Simulation summary

TiCr2AlC2 (P63/mmc) by DFT (PBEsol) -> DOS within ~0.4 eV of E_F 0.673 states/eV per atom, spin polarisation in the vicinity of the Fermi level 15.02 %, maximum site-projected spin moment 0.644 Bohr magnetons
tetragonal La3Fe2N6 (No. 139), lattice parameters set to La3V2N6 values by DFT (PBEsol) -> DOS within ~0.4 eV of E_F 0.510 states/eV per atom, spin polarisation in the vicinity of the Fermi level -31.35 %, maximum site-projected spin moment 1.904 Bohr magnetons
CaCePd2As2 (Pmma) by OFR2 -> DOS within ~0.4 eV of E_F 0.707 states/eV per atom, spin polarisation in the vicinity of the Fermi level 49.83 %, maximum site-projected spin moment 0.604 Bohr magnetons
triclinic Pt6Cu8SnPb (No. 2), ε_biax = -1.5% in the (001) plane by HSE06 hybrid DFT -> DOS within ~0.4 eV of E_F 0.232 states/eV per atom
trigonal Zr4S2Se5Te (No. 156), ε_biax = +1.5% in the (0001) plane by DFT-LDA (remark: doubtful) -> DOS within ~0.4 eV of E_F 0.270 states/eV per atom
Nb3Co4Ge4 (Immm), on the lattice of Hf3Co4Ge4 by BEEF-vdW -> DOS within ~0.4 eV of E_F 0.826 states/eV per atom
orthorhombic CuInSbO4 (No. 74) by DFT (PBEsol) -> DOS within ~0.4 eV of E_F 0.311 states/eV per atom
tetragonal BaSrZrTaO6 (No. 131) by GAM -> DOS within ~0.4 eV of E_F 0.207 states/eV per atom